an O vacancy with added F near the interface of amorphous SiO2 on amorphous InGaZnO4, 1.6 Å into the amorphous SiO2 from interface 1
functional: HSE06
remark: one site in one model; includes a wider rearrangement of the stack; not checked against measurements
passivation reaction energy referenced to F2 molecules, with the Fermi level at mid-gap of amorphous InGaZnO4 (negative = exothermic): -3.54 eV
passivation reaction energy with HF as source and 1/2 H2 as by-product, EF at mid-gap of amorphous InGaZnO4 (negative if exothermic): -0.63 eV

N_O + F near the interface of amorphous Al2O3 on amorphous InGaZnO4, 0.2 Å into the amorphous InGaZnO4 from interface 1
functional: HSE06
remark: one site in one model; includes a wider rearrangement of the stack; its depth differs with its charge; not checked against measurements
passivation reaction energy referenced to F2 molecules, with the Fermi level at mid-gap of amorphous InGaZnO4 (negative = exothermic): -4.44 eV
passivation reaction energy with HF as source and 1/2 H2 as by-product, EF at mid-gap of amorphous InGaZnO4 (negative if exothermic): -1.54 eV

an O vacancy with added 2 F near the interface of amorphous Al2O3 on bixbyite In2O3(001), 2.4 Å into the bixbyite In2O3 from interface 1
functional: r²SCAN
remark: one site in one model; not checked against measurements
energy change on passivation, with atoms drawn from or returned to molecular F2 and the Fermi energy at the bandgap center of bixbyite-phase In2O3 (negative if energy is released): -5.80 eV
passivation reaction energy (negative if exothermic) from 2 HF, releasing H2 (Fermi level at mid-gap of bixbyite In2O3): -0.17 eV

O vacancy with added F near the amorphous HfO2/amorphous InGaZn4O7 interface, 5.4 Å into the amorphous HfO2 from interface 1
functional: HSE06
remark: one site in one model; the defect moves or rebonds away from this site; a lower structure may be missing; not checked against measurements
passivation reaction energy referenced to F2 molecules, with the Fermi level at mid-gap of amorphous InGaZn4O7 (negative = exothermic): -1.92 eV
passivation reaction energy with HF as source and 1/2 H2 as by-product, EF at mid-gap of amorphous InGaZn4O7 (negative if exothermic): 0.98 eV

•C≡Si3 center with F added close to the SiO2/4H-SiC{0001} interface of model 3, 0.9 Å into the 4H-SiC from interface 2, the C face, (000-1), of 4H-SiC against SiO2
functional: HSE06
remark: one site in one model; the site was built around H, so may be tight; a lower structure may be missing; not checked against measurements
passivation reaction energy referenced to F2 molecules, with the Fermi level at midgap of 4H-SiC (negative = exothermic): -3.08 eV
passivation reaction energy (negative if exothermic) from HF, releasing 1/2 H2 (Fermi level at mid-gap of 4H-SiC): -0.18 eV

O vacancy with 2 added F atoms near the amorphous HfO2/amorphous InGa3Zn2O8 interface, 0.7 Å into the amorphous InGa3Zn2O8 from interface 1
functional: HSE06
remark: one site in one model; a nearby site is lower; a lower state of another sort isn't counted; a lower structure may be missing; not checked against measurements
passivation reaction energy referenced to F2 molecules, with the Fermi level at mid-gap of amorphous InGa3Zn2O8 (negative = exothermic): -4.16 eV
passivation energy from 2 HF with H2 as by-product, negative when exothermic, Fermi level mid-gap in amorphous InGa3Zn2O8: 1.65 eV

O vacancy with 2 added F atoms near the amorphous Al2O3/amorphous In3GaZn2O8 interface, 5.2 Å into the amorphous Al2O3 from interface 1
functional: r²SCAN
remark: one site in one model; a nearby site is lower; a lower state of another sort isn't counted; a lower structure may be missing; not checked against measurements
passivation reaction energy referenced to F2 molecules, with the Fermi level at mid-gap of amorphous In3GaZn2O8 (negative = exothermic): -6.78 eV
passivation energy from 2 HF with H2 as by-product, negative when exothermic, Fermi level mid-gap in amorphous In3GaZn2O8: -1.15 eV